DFT results

Compound & Case & Method & Remark & A$_{iso}$(¹⁷⁷Hf) [MHz] & ¹⁷⁷Hf anisotropic hyperfine parameter b (A∥ = a + 2b) [MHz] \\
\hline
baddeleyite-type HfO$_2$ & pair made of In substituting for Hf and Li at an interstitial site, charge +1, spin 1/2, about C1 symmetry, nucleus: Hf with 7 O at 2.05 to 2.24 Å, 3.56 Å from the atom with the most spin & DFT-HSE06 & the isotropic part lacks core polarization & -11.9 & -0.46 \\